- 3C-SiC (F-43m), Sc on Si's site, charge -1, no free-carrier scattering: PBEsol (partly with r2SCAN force constants) + T-matrix and Boltzmann transport (remark: the same calculation in r2SCAN missed its lab check on dopants that give free carriers; the defect's scattering is probably a little low; may not be converged in the phonon mesh; from a small supercell, whose images affect the defect strongly) defect concentration at which κ_latt(300 K) is 10% below its defect-free value 4.1e+18 per cm³, defect concentration at which κ_latt(300 K) is 50% below its defect-free value 9.3e+19 per cm³
- first transition state in the wet etching of SiGe by F⁻(aq), modeled as Si-Ge bond breaking in the SiH3-GeH3 cluster, 3 further explicit waters, etchant at 1 mol/L, associative path; at this point: Si-F forms: B3LYP-D4/C-PCM Si-Ge bond distance (bond to the leaving group) 2.449 Å, imaginary frequency magnitude 115 1/cm, forming Si–F bond distance 2.174 Å, ∠(incoming group···central atom–leaving group) 180 deg
- ZnO with 16.7% cation-site Mg doping in the layered-hexagonal (h-BN-type) phase, layers held planar, ε_xx = ε_yy = -3% referred to the wurtzite phase's (0001) plane, one SQS realization, Zn40Mg8O48: r2SCAN+rVV10 effective coordination number of zinc 3.3, d_mean(Zn), bond length 1.879 Å, effective coordination number of magnesium 4.1, d_mean(Mg), bond length 1.941 Å, effective coordination number of oxygen 3.3, d_mean(O), bond length 1.886 Å
- adsorbed Ti(CH3NCH2) on Si–Ti-terminated C54-TiSi2(131) (lattice constants ordered a < b < c): rev-vdW-DF2 longest C–N bond in the adsorbed species 1.48 Å